Computed values

1. LaCoNi in P$\bar{6}$m2, Au$_{Co}$, sublattice concentration 1/8: r²SCAN substitution energy -1.56 eV